DFT (PBEsol) predicts that the point defect V_S^{×} in orthorhombic Pb4SSe3 (Pmmm) (32-atom supercell, referenced to the pure elements) has a formation energy of 2.16 eV.
r2SCAN meta-GGA gives the point defect Al_In^{×} in tetragonal InGaAl2N4 (indium gallium aluminum nitride) (P-42m) (32-atom supercell, referenced to the pure elements) a formation energy of -3.30 eV.
rVV10 gives the point defect S_i^{×} in trigonal Mo2SSe3 (P3m1) (24-atom supercell, referenced to the pure elements) (remark: doubtful: it includes the strain energy of another functional's geometry) a formation energy of 3.57 eV.
DFT (PBEsol) predicts that a neutral Al vacancy (next to 10 Al and 2 Mg) in MgAl3 (Cmmm) (32-atom cell, Al-rich) has a formation energy of 0.89 eV.
PW91 gives a neutral Ge-on-Zr antisite in ZrGeTe4 (Cmc21) (36-atom cell, from the pure elements) (remark: doubtful: it includes the strain energy of another functional's geometry) a formation energy of 3.62 eV.
MS2 gives the point defect V_Se^{×} (site 6 of 7) in monoclinic Pt3SSe7Ti (Pm) (24-atom supercell, referenced to the pure elements) (remark: doubtful: it includes the strain energy of another functional's geometry) a formation energy of 1.83 eV.
SevenNet-l3i5 (machine-learned potential) gives the point defect V_O^{×} (site 2 of 4) in monoclinic Ge3O8Si (P2) (24-atom supercell, referenced to the pure elements) a formation energy of 4.01 eV.
PBE+D3(BJ) predicts that the point defect V_Se^{×} in trigonal In2SSe (P-3m1) (32-atom supercell, referenced to the pure elements) has a formation energy of 2.14 eV.
DFT (PBEsol) gives the point defect v_O^{×} (site 8 of 8) in monoclinic HfTi2VO8 (hafnium titanium vanadium oxide) (Pm) (24-atom supercell, referenced to the pure elements) a formation energy of 5.89 eV.
WC gives the point defect V_Si^{×} in orthorhombic Ge2SiSn (Pmm2) (32-atom supercell, referenced to the pure elements) (remark: doubtful: it includes the strain energy of another functional's geometry) a formation energy of 1.57 eV.
r2SCAN meta-GGA predicts that a neutral B interstitial in epsilon-ZrH2 (I4/mmm) (24-atom cell, H-rich) has a formation energy of 1.76 eV.
DFT (PBE) gives the point defect V_O^{×} (next to 3 Mn) in hexagonal Zn2Mn3O8 (zinc manganese oxide) (P6_3mc) (26-atom supercell, referenced to the pure elements) a formation energy of 3.31 eV.